DFT results

According to r²SCAN+rVV10, C8H5FeNO2S (space group #11) has a me* along [101] of 3.0 m_0 and a b-axis electron effective mass of 42 m_0.